Calculated properties

GaSiO₃ in P3̄1m by r2SCAN => volume 11.5 Å³/atom
Li₆Cu₈ZnMo₁₂O₄₈ in P1 by r2SCAN => formation energy -1.86 eV/atom
Sc₂PdGa₈ (113) in P4/mmm by r2SCAN => work function 4.41 eV
Fe4AlGe in P3m1 by r2SCAN => density 7.29 g/cm³, energy above competing phases 100 meV/atom, cohesive energy 4.40 eV/atom, states at Fermi level 0.84 per eV per atom
Ti₂Zn₂Al (001) in Cmmm by r2SCAN => surface energy 1.81 J/m2
RuTeSe in P2₁3 by DD-r2SCANH with spin-orbit coupling => calculated band gap 0.86 eV
PbAs₂O₆ in P3̄1m, neutral O-site vacancy (VO) by r2SCAN => change of the net moment by a vacancy 0.00 μB
TbAl₄ in Imma by r2SCAN => volume 18.8 Å³/atom
Cu₂ZnSiSeS₃ in Cm by r2SCAN+rVV10 => volume 18.4 Å³/atom
W₃GaAl₃Ge₂ in C2 by r2SCAN => magnetic moment 0.00 μB/atom
P₂S₇ in P2₁/c by r2SCAN+rVV10 => bulk modulus 12 GPa
CuNbO₃ in C2/m, face: (0 0 1) by r2SCAN+U => share of the equilibrium shape on its main form of face 46 %, flatness of the equilibrium shape 1.056, sphericity of the equilibrium shape 0.89, formation energy of a 5 nm particle -2.172 eV per atom, share of the equilibrium shape on {001} 6 %